Calculated properties

## polar orthorhombic (Pca21) HfO2 with Mg on 6.25% of the cation sites and compensating vacancies on 3.12% of the O sites, (001) film at -2% biaxial strain, one quasi-random Hf30Mg2O62 cell, lowest unconstrained path found for polarization reversal in 32 formula units
HSE06 on r2SCAN+rVV10 geometries results
computed band gap (at the transition state): 5.88 eV

## AlN, layered hexagonal, buckling suppressed by constraint, cation-site dopants Zn (16.7%) and Ti (16.7%), clamped to the wurtzite phase's (0001) plane at 0% biaxial strain, one quasi-random Al32Zn8Ti8N48 cell
PBEsol results
remark: the same calculation in HSE06 missed its lab check
computed band gap (counting any defect levels): 0.30 eV